DFT results

At the r²SCAN level, CuBiO2 (P63/mmc) shows a lowest optical phonon at the zone centre (negative if imaginary) of 16.05 cm⁻¹.

According to PBEsol, Co8Ru (I4/mmm) has a volume of 10.8 Å³/atom.